DFT results

compound  system  functional  remark  ΔE, separated reactants → separated products [eV]
native oxide of Co metal (wurtzite CoO(0001) model, 5.7 bridging OH groups per nm²)  reaction O-H* + HfCl4 → O-HfCl3* + HCl at a full inhibitor layer of acetylacetone (enol) (bound by Hacac + OH* → C5H7O2* + H2O; 2.8 per nm²), 1.40 nm² cell  r²SCAN+rVV10  not checked against measurements  -1.04